RPBE//rev-vdW-DF2 gives the reaction CHCHC(C(C)(CH))CHCHC* → CHCHCCHCHC* + CHCC* on Ru(10-11) an activation barrier relative to the adsorbed reactant of 1.05 eV.